DFT results

ordered ZnHf0.25Zr0.75O3 in R3, no. 146; DFT (PBE) (remark: doubtful: it includes the strain energy of another functional's geometry); ΔH_mix relative to ZnZrO3 (R3c) and ZnHfO3 (R3c) 0.221 meV per atom